With r2SCAN+U, we obtain for MgFe$_3$Cr$_8$O$_{16}$ in P$\bar{4}$m2 a frequency of the lowest Γ-point optical mode of 108 cm⁻¹.
With r2SCAN+U, we obtain for Ni$_2$Co(PO$_4$)$_2$ in P2$_1$ a frequency of the lowest Γ-point optical mode of 97 cm⁻¹.
With r2SCAN+rVV10, we obtain for K$_4$SnSe$_4$ in Pnma a frequency of the lowest Γ-point optical mode of 30 cm⁻¹, a highest zone-centre vibrational frequency including the LO shift of 262 cm⁻¹ and a dielectric factor 1/ε∞ − 1/ε0 in the Fröhlich coupling of 0.1467.
Calculations on Rb$_3$O in P6$_3$/mcm with r²SCAN yield a frequency of the lowest Γ-point optical mode of 15 cm⁻¹ and a highest Γ-point phonon frequency without LO–TO splitting of 321 cm⁻¹.